Calculated properties

Within G0W0@r2SCAN, LiScGeS4 in Cmcm is found to have a computed excess of the least direct gap over the band gap by G0W0, before the exciton of 0.29 eV.

VAlO4 in I-4 was studied in G0W0@r2SCAN, where its computed excess of the least direct gap over the band gap by G0W0, before the exciton equals 0.19 eV.

GaInAg2Se4 in I-4 was studied in G0W0@r2SCAN, where its computed excess of the least direct gap over the band gap by G0W0, before the exciton equals 0.00 eV.

Be2AlPN4 in I-42m was studied in G0W0@r2SCAN, where its computed excess of the least direct gap over the band gap by G0W0, before the exciton equals 0.11 eV.

Within G0W0@r2SCAN, Ac2NI3 in P-1 is found to have a computed excess of the least direct gap over the band gap by G0W0, before the exciton of 0.04 eV.

Within G0W0@r2SCAN, GaInLi2Se4 in I-4 is found to have a computed excess of the least direct gap over the band gap by G0W0, before the exciton of 0.00 eV.

Zn7Be5Si6O24 in P1 was studied in G0W0@r2SCAN, where its computed excess of the least direct gap over the band gap by G0W0, before the exciton equals 0.04 eV.

beta-Li3PO4 was studied in G0W0@r2SCAN, where its computed excess of the least direct gap over the band gap by G0W0, before the exciton equals 0.13 eV.

HgCrO4 in Cmcm was studied in G0W0@r2SCAN, where its computed excess of the least direct gap over the band gap by G0W0, before the exciton equals 0.00 eV.

CaBeC2O6 in P-42_1m was studied in G0W0@r2SCAN, where its computed excess of the least direct gap over the band gap by G0W0, before the exciton equals 0.14 eV.

Within G0W0@r2SCAN, KNbO2 in P63/mmc is found to have a computed excess of the least direct gap over the band gap by G0W0, before the exciton of 0.30 eV.

V3Hf2KO12 in R-3c was studied in G0W0@r2SCAN, where its computed excess of the least direct gap over the band gap by G0W0, before the exciton equals 0.17 eV.

SnP2S6 in R3 was studied in G0W0@r2SCAN, where its computed excess of the least direct gap over the band gap by G0W0, before the exciton equals 0.29 eV.

Within G0W0@r2SCAN, GaYBa2Te5 in Cmc2_1 is found to have a computed excess of the least direct gap over the band gap by G0W0, before the exciton of 0.00 eV.

Within G0W0@r2SCAN, MgSiF6 in Pn-3 is found to have a computed excess of the least direct gap over the band gap by G0W0, before the exciton of 0.00 eV.

Within G0W0@r2SCAN, ScNaGeS4 in Pnma is found to have a computed excess of the least direct gap over the band gap by G0W0, before the exciton of 0.07 eV.

C6O3N6 in P2_1 was studied in G0W0@r2SCAN, where its computed excess of the least direct gap over the band gap by G0W0, before the exciton equals 0.11 eV.

Be2SiO4 in I-42d was studied in G0W0@r2SCAN, where its computed excess of the least direct gap over the band gap by G0W0, before the exciton equals 0.06 eV.

Within G0W0@r2SCAN, ZrP2S6 in P42/m is found to have a computed excess of the least direct gap over the band gap by G0W0, before the exciton of 0.35 eV.

t-ZrO2 was studied in G0W0@r2SCAN, where its computed excess of the least direct gap over the band gap by G0W0, before the exciton equals 0.09 eV.

Nb2YRb3O8 in P-3m1 was studied in G0W0@r2SCAN, where its computed excess of the least direct gap over the band gap by G0W0, before the exciton equals 0.08 eV.

CaSnO3 in R-3 was studied in G0W0@r2SCAN, where its computed excess of the least direct gap over the band gap by G0W0, before the exciton equals 0.29 eV.

Within G0W0@r2SCAN, NbBaRbO4 in P2_1/c is found to have a computed excess of the least direct gap over the band gap by G0W0, before the exciton of 0.00 eV.

Within G0W0@r2SCAN, ordered Ge0.5Si0.5S2 in I-4 is found to have a computed excess of the least direct gap over the band gap by G0W0, before the exciton of 0.22 eV.

Within G0W0@r2SCAN, InGaS3 in Pnnm is found to have a computed excess of the least direct gap over the band gap by G0W0, before the exciton of 0.13 eV.

Within G0W0@r2SCAN, Rb2B4O7 in P-1 is found to have a computed excess of the least direct gap over the band gap by G0W0, before the exciton of 0.05 eV.

Mg2Si3(BF4)4F12 in P3 was studied in G0W0@r2SCAN, where its computed excess of the least direct gap over the band gap by G0W0, before the exciton equals 0.00 eV.

cristobalite-type BPO4 in I-4 was studied in G0W0@r2SCAN, where its computed excess of the least direct gap over the band gap by G0W0, before the exciton equals 0.22 eV.

Within G0W0@r2SCAN, BaTlF5 in C2/c is found to have a computed excess of the least direct gap over the band gap by G0W0, before the exciton of 0.07 eV.

Within G0W0@r2SCAN, NbLi3O4 in P4_122 is found to have a computed excess of the least direct gap over the band gap by G0W0, before the exciton of 0.11 eV.